{"formula": "gaseous CF3CH2I", "case": "name: 1,1,1-trifluoro-2-iodoethane", "xc": "G0W0@ωB97X-D3(BJ)//ωB97X-D3(BJ)", "IE of occupied level 1, numbered from the top with degenerate levels merged [eV]": 10.2, "IE of occupied level 2, numbered from the top with degenerate levels merged [eV]": 13.2, "IE of occupied level 3, numbered from the top with degenerate levels merged [eV]": 14.6, "IE of occupied level 4, numbered from the top with degenerate levels merged [eV]": 15.4, "IE of occupied level 5, numbered from the top with degenerate levels merged [eV]": 15.5, "IE of occupied level 6, numbered from the top with degenerate levels merged [eV]": 16.0}
{"formula": "the reaction CoH(tmeda)Cl* → Co(tmeda)Cl* + H* on Co(0001)", "case": "tmeda: tetramethylethylenediamine", "xc": "RPBE//rev-vdW-DF2", "remark": "only an estimate, as no saddle converged", "forward activation barrier from the adsorbed reactant [eV]": 0.66}
{"formula": "adsorbed SiF4 on a bare β-Si3N4 (0001) surface", "case": "molecular adsorption, coverage 0.67 nm⁻²", "xc": "rev-vdW-DF2//r2SCAN+rVV10", "remark": "not checked against measurements; partly dissociated, with a bond stretched by over 18%; the surface is metastable, as it has a lower form; at best metastable, as a reacted form is lower in r2SCAN+rVV10", "energy of adsorption, negative when adsorption is favorable [eV]": -0.65}
{"formula": "monoclinic zirconia", "sg": "#14", "case": "(Cl_{O} + Si_{Zr}) complex, most stable geometry for each charge state", "xc": "DFT (r2SCAN)", "remark": "not checked against measurements", "relaxation volume (charge state +1, electron reservoir at the VBM) [Å^3]": 4.8, "relaxation volume for q = +1, E_F at the CBM [Å^3]": 4.9, "dΔE_f/dε for (001) in-plane biaxial strain (positive in tension), q = +1, ε_F = 0 at the VBM [meV/%]": 141, "strain sensitivity of the charged-state formation energy at the VBM, q = +1, uniaxial tensile stress along [100], signed per unit tensile strain [meV/%]": 22}
{"formula": "reaction Cu(Me-amd)* + H* → Cu* + HMe-amd* on Al/Cu-terminated η2-CuAl(001) (axes b < c < a)", "case": "HMe-amd: N,N'-dimethylacetamidine, Me-amd: N,N'-dimethylacetamidinate", "xc": "rev-vdW-DF2", "remark": "this method missed its lab check; the saddle is only one stage's, and another may be higher; DFT didn't follow the whole path", "E_TS − E_IS, with the reactants adsorbed separately as the initial state [eV]": 1.39}
{"formula": "amorphous In-Ga-Zn-O (In:Ga:Zn = 1:4:1)", "case": "In atom (neighbours O at 2.11, 2.13, 2.16, 2.23, 2.24 and 2.27 Å; nearest metal Ga at 3.03 Å; 5.25 Å from the defect) at an O vacancy (charge +1; the missing O was bonded to 2 Ga and 1 Zn; nearest metals Ga at 1.7 Å, Ga at 2.5 Å, Zn at 2.6 Å, Ga at 2.9 Å and Ga at 3.5 Å)", "xc": "LAK on r2SCAN geometries", "remark": "not checked against measurements; a learned potential made the glass; it may ionize in a larger cell; the isotropic part lacks core polarization; this form is never the stable one in HSE06", "A_iso(¹¹⁵In) [MHz]": 89.0, "A_min(¹¹⁵In) (hyperfine principal value of smallest magnitude) [MHz]": 87.0, "principal ¹¹⁵In hyperfine coupling constant of intermediate magnitude [MHz]": 87.0, "strongest principal hyperfine coupling to the indium-115 nucleus [MHz]": 92.0}
{"formula": "amorphous InGaZnO4 with 6.9 OH per nm²", "case": "band of the O-H stretch of weakly hydrogen-bonded OH bonded to Ga (one mode per cell) at the reacting site before the step O-H* + O-SiH2(NHtBu)* → (O)2SiH2* + tBuNH2 (earlier: SiH2(NHtBu)2 binds at O-H and loses NHtBu as tBuNH2), 1.2 nm² cell", "xc": "DFT (PBEsol)", "remark": "such values missed their lab check in r2SCAN+rVV10; one small patch, and a learned potential made the glass", "harmonic frequency ω [cm-1]": 3683}
{"formula": "sulfur-substituted ZnO in the wurtzite structure at an anion-site concentration of 8.33%", "case": "variable-cell relaxation to zero stress, Zn48O44S4 supercell", "xc": "DFT (PBEsol)", "remark": "not checked against measurements", "thickness coupling coefficient kt² [%]": 6.4}